First-principles data

1. amorphous HfO2 with 6.7 F per nm², surface O atom (bonded to O and 3 Hf; 4.7 Å below the adsorbate-free surface's top heavy atom; one of 2 alike) beside reacted ClF3 (split into ClF2 (on Hf) and F (on Hf)), coverage 0.84 per nm²: r2SCAN+rVV10 (remark: one small patch, and a learned potential made the glass; the surface is metastable, as it has a lower form; other products may be lower) d_O-O 1.46 Å, shortest O–Hf bond length 2.22 Å, d_max(O–Hf) 2.47 Å
2. α-quartz SiO2, B(Si)–Hf(Si) center, charge 0, spin 1/2, about C1 symmetry, nucleus: Si with 4 O at 1.60 to 1.61 Å, 4.26 Å from the atom with the most spin: hybrid DFT (HSE06) N↑ − N↓ in the atom's Voronoi cell 0.001 electrons
3. amorphous HfO2/amorphous InGaZn4O7 heterostructure, Zn atom (bonded to 3 O at 1.94 to 2.10 Å and 1 Zn at 2.61 Å; 1.7 Å from the defect's centre; 2.6 Å into the amorphous InGaZn4O7 from the interface) at an O vacancy (charge 0; 2.7 Å into the amorphous InGaZn4O7 from the interface) in a stack: PBEsol ΔSCF on HSE06 geometries (remark: atoms' shifts narrowly missed their lab check; one small model of the interface) ΔEB(Zn 2p) referenced to the average line position inside the a-InGaZn4O7 layer without the defect -0.03 eV, zinc 2p chemical shift excluding final-state screening, referred to the average photoemission line inside the amorphous InGaZn4O7 film without the defect 0.55 eV, total minus initial-state Zn 2p BE shift, both measured from the mean line inside the amorphous InGaZn4O7 with the defect absent -0.58 eV
4. a-HfO2/a-SiO2 capacitor with TiN(001) top and bottom electrodes and an extra 1.7 O atoms per nm², N atom (bonded to 4 Ti at 2.04 to 2.20 Å and 1 Hf at 2.30 Å; 2.1 Å from the defect's centre; in the electrode's outer plane against the amorphous HfO2) at a Ti vacancy (in the electrode's outer plane against the amorphous HfO2) in a stack: PBEsol ΔSCF on r2SCAN geometries (remark: atoms' shifts narrowly missed their lab check; one small model of the interface; the stack has a lower, rebuilt form) N 1s BE (vs. EF, calibrated to one measured line) 396.78 eV, N 1s binding energy shift with respect to the average peak position within the electrode without the defect -0.62 eV, N 1s initial-state shift with respect to the average binding energy in the electrode interior of the defect-free stack -0.61 eV, final-state shift ΔE_final(N 1s) from the defect-free electrode-interior average -0.01 eV